At the r2SCAN level, a free-standing 2D crystal of SnBiSbS4 (remark: doubtful) shows an electron affinity of 5.14 eV.

At the PBEsol level, TaNbW2Mo2 in Amm2 shows a longest distance from Mo to its first shell of neighbours of 3.207 Å.

At the r2SCAN level, Ag3YBr6 in Fm-3m shows a calculated band gap of 0.62 eV.

According to PBEsol, Ni4GeSi3 in Pm has a formation energy of -0.53 eV per atom.

According to r2SCAN, ZrTi3O8 in P2 (-1.6% uniaxial strain along [001]) has a longest distance from O to its first shell of neighbours of 2.217 Å and a mean transverse strain of 0.504 %.

At the SevenNet-l3i5 (machine-learned potential) level, NaYGe2O6 in P4/mmm (remark: without LO-TO splitting) shows a highest zone-center phonon of 758 cm⁻¹.

At the PBEsol level, InSn in C2/m shows a shortest distance from Sn to another atom of 3.287 Å.

According to rigid-ion Morse (force field), MgZnO2 in R3m (+2% biaxial strain in the (0001) plane) has a volume of 12.2 Å³ per atom.

In the lab, unstrained AgO4I (I41/a) shows an optical gap of 1.69 eV (powder, direct, UV-vis diffuse reflectance). At the HSE06@PBE level, AgO4I in I-42m (+1.6% biaxial strain in the (001) plane) shows a calculated band gap of 1.80 eV.

According to MACE-MPA-0 (machine-learned potential), Ga3AlAsSb3 in P3m1 (-2% biaxial strain in the (10-10) plane) has a volume of 27.7 Å³ per atom.

At the PBE level, cubic perovskite SrNbO3 in Pm-3m (-1.5% uniaxial strain along [110]) shows a lowest optical phonon at the zone centre (negative if imaginary) of 77.56 cm⁻¹.

According to PET-OMat-S (machine-learned potential), K2RuCl3Br3 in R3m (+1% biaxial strain in the (0001) plane) has a volume of 30.5 Å³ per atom.

According to PBE, Li2TaNbS6 in R3 has an electron effective mass of 1.22 electron masses.

According to PBEsol, Mn5FeSn2 in Amm2 (+2% uniaxial strain along [010]) has a density of states within about 0.2 eV of the Fermi level of 0.808 states/eV per atom, a spin polarisation near the Fermi level of 20.54 %, a largest spin moment on one atom of 1.660 μB, an energy relative to the unstrained cell of 3.160 meV/atom and a uniaxial stress, positive in tension of 3.740 GPa.

According to PBE, In2PSb in P3m1 has a lowest optical phonon at the zone centre (negative if imaginary) of 38.92 cm⁻¹.

At the RPBE level, Sc5InN6 in C2/m shows an electron effective mass of 0.41 electron masses.

According to PBE+D3(BJ), GeSi2O6 in C2 has a calculated band gap of 4.59 eV.

Experimentally, unstrained FePt (CuAuI type, P4/mmm) has an ordered moment of 2.8 μB (for Fe, 300 K, atomically ordered). According to PBEsol, FePt in Pm-3m (on the lattice of FeNi) has a density of states within about 0.2 eV of the Fermi level of 1.378 states/eV per atom, a mean Fermi velocity of 3.504 10⁵ m/s, a spin polarisation near the Fermi level of -47.72 % and a largest spin moment on one atom of 2.498 μB.

Measurements on Ni3Sb (δ, Pmmn) find a formation enthalpy of -75.3 kJ/mol. According to MACE-MPA-0 (machine-learned potential), Ni3Sb in Pm-3m has a formation energy of -0.14 eV per atom.

According to HSE06@PBE, Ga4PAsSb2 in Cm has a calculated band gap of 0.89 eV.

According to r2SCAN, HfZr2NbO8 in P-4m2 (-1.5% biaxial strain in the (001) plane) (remark: doubtful: the average over energy may be far from the value at the Fermi level itself, and can even change the other way) has a density of states within about 0.4 eV of the Fermi level of 0.258 states/eV per atom.

At the PBE+D3(BJ) level, ZrSn2S5Se in P3m1 shows a hole mass (harmonic mean over directions) of 0.623 m_e.

According to r2SCAN+SOC, SrAg2Hg in Cmcm (+1.2% uniaxial strain along [001]) has a density of states within about 0.2 eV of the Fermi level of 0.406 states/eV per atom.

At the PBEsol level, La2AuGe3Si3 in Amm2 shows a volume of 21.0 Å³ per atom.